YPtGa₃ intermetallic [I4̄m2, tetragonal], neutral yttrium on the platinum site, 25-atom supercell by DFT-r2SCAN -> mean radial displacement of the defect's first coordination shell (positive outward) 0.195 Å, greatest distance moved by any host atom 0.200 Å
anatase TiO₂, (110) surface, thickness t = 5.3 Å by PBEsol+U -> ionization potential 7.05 eV [observed: TiO2 (anatase, I41/amd): ionisation energy = 7.3 eV (valence band maximum relative to vacuum)]
Zn₂BVAs₄ [I4̄, tetragonal], (100) surface, thickness t = 13.4 Å by PET-OMAD-S (machine-learned potential) -> specific surface energy 0.96 J m-2
MgSiN2 [P3m1], S substituting for N (3-fold site), 1 in 18 by r²SCAN0+D4 (remark: doubtful) -> total spin magnetic moment of the cell 0.250 Bohr magnetons, maximum spin magnetic moment on a single atom 0.005 Bohr magnetons
Ag₂CuSn intermetallic [P2₁/m, monoclinic], (010) surface, thickness t = 6.8 Å by DFT-PBEsol -> average nearest-neighbor distance 2.730 Å, geometric slab thickness excluding atomic radii 4.973 Å, minimum interatomic distance 2.646 Å
Fe₂CoPd intermetallic [P4/mmm, tetragonal] by DFT-PBE (remark: without LO-TO splitting) -> highest Γ-point phonon frequency 247 cm^-1
cubic ZnS by HSE06@PBE -> computed VBM–CBM gap 3.40 eV [observed: band gap = 3.7 eV (sphalerite, 0 K)]
2H-MoS₂ [P6₃/mmc, hexagonal], neutral interstitial sulfur, +0.75% biaxial strain in the (0001) plane, 24-atom supercell by PBE+D3(BJ) -> greatest distance moved by any host atom 0.971 Å
ordered Ge₀.₂₅Si₀.₇₅O₂ [Immm, orthorhombic] by DFT-PBE -> ΔEf -2.35 eV atom⁻¹
AlB2N2P [Imm2], (100) surface, 8.0 Å film by DFT-PBEsol -> average nearest-neighbor distance 1.655 Å, geometric slab thickness excluding atomic radii 7.641 Å, minimum interatomic distance 1.505 Å
BaAgAs [P63/mmc], neutral As vacancy, 24-atom cell, from the pure elements by SevenNet-0 (machine-learned potential) -> E_f 2.03 eV
1T-PtTe₂, neutral tellurium on the platinum site, 27-atom simulation cell, Te-rich chemical potentials by DFT-PBEsol (remark: doubtful) -> E_f 0.80 eV
Hf₃S₅Se [Cm, monoclinic], two-dimensional (2D) nanosheet, 2 layers thick by DFT (LDA) -> electron affinity 5.45 eV
BTaO4 [I41/amd], W substituting for Ta, 1 in 6 by WC -> total spin magnetic moment of the cell 1 Bohr magnetons, maximum spin magnetic moment on a single atom 0.667 Bohr magnetons
magnesium tin zinc oxide (MgSnZn₄O₆) [Cm, monoclinic] by DFT-PBE -> direction-averaged hole mass mh (harmonic mean) 2.361 mₑ
TaAsP [C2/m], (100) surface, 8.0 Å film by DFT-PBEsol -> specific surface energy 1.62 J m-2
spinel ZnIn2O4 [Fd-3m] by DFT-PBE -> cell volume per atom 13.3 Å3/atom
aluminum indium gallium phosphide (AlIn₂Ga₂P₅) [I4̄m2, tetragonal] by HSE06@PBE -> computed maximum gap around the Fermi energy 1.842 eV, computed gap between the highest occupied and lowest unoccupied levels 1.842 eV
ZnSiN2 [P3m1], (11-20) surface, 4.6 Å film by PBE0@PBE -> ionization potential 6.97 eV
theta-TaN [P-6m2], (11-20) surface, 4.4 Å film by WC -> N(E) within ~0.2 eV of EF 0.983 states/eV per atom
magnesium oxide (MgO) [Fm3̄m, cubic], (110) surface, thickness t = 7.5 Å by DFT-PBEsol -> computed VBM–CBM gap 1.83 eV [observed: bulk MgO (rock-salt, Fm-3m): band gap = 8.0 eV (approximate value)]
HgZnTe2 [R3m], (11-20) surface, 8.9 Å film by HSEsol -> computed VBM–CBM gap 1.78 eV
Li₂Sr₂CTe [Pmn2₁, orthorhombic], (100) surface, thickness t = 8.2 Å by DFT-PBEsol -> average nearest-neighbor distance 2.415 Å, geometric slab thickness excluding atomic radii 7.915 Å, minimum interatomic distance 2.048 Å
calcium cobalt arsenide (CaCo₂As₂) [I4/mmm, tetragonal], (100) surface, thickness t = 6.0 Å by DFT-PBE -> total magnetic moment per atom 0.00 μ_B/atom